Simulation summary

MgSc5Se6 (space group C2/m), (010) surface, 11.5 Å film; GAM; work function: 3.06 eV
Hf2CrN3 (space group I4/mmm), (001) surface, 6.6 Å film; r2SCAN+rVV10; work function: 2.41 eV
VGaCGe, 2D sheet; DFT-r2SCAN (remark: doubtful); work function: 4.12 eV
NiNbO<sub>4</sub> (nickel niobium oxide) (space group C2/m), (100) surface, 11.4 Å film; r2SCAN+rVV10; work function: 6.38 eV
(11-20) hcp elemental tin surface (space group P6<sub>3</sub>/mmc), 6.7 Å film; DFT-PBEsol; work function: 4.07 eV [experiment: Sn (I41/amd): work function 4.35 eV]
(100) intermetallic CrPtNi<sub>3</sub> surface (space group C2/m), 6.3 Å film; WC; work function: 4.11 eV
Sr3Al2SnGe (space group Imm2), (100) surface, 10.8 Å film; DFT-HSE06; work function: 3.54 eV
(010) intermetallic Ru<sub>3</sub>CuAl<sub>6</sub> surface (space group Amm2), 6.5 Å film; DFT-r2SCAN; work function: 4.67 eV
(010) intermetallic FeCo<sub>3</sub>Pd<sub>3</sub> surface (space group Imm2), 5.3 Å film; DFT-PBEsol; work function: 4.75 eV
intermetallic MgTaPt<sub>2</sub>, film with its surfaces parallel to the (110) planes, about 12 Å thick, with In for the outermost Mg; DFT (LDA); work function: 4.91 eV
TiSTe (space group P2/m), 2D sheet, 4 layers; rVV10; work function: 5.22 eV
Ti<sub>2</sub>NbB<sub>4</sub> (titanium niobium boride) (space group Immm), (010) surface, 8.1 Å film; v2-sregTM; work function: 4.55 eV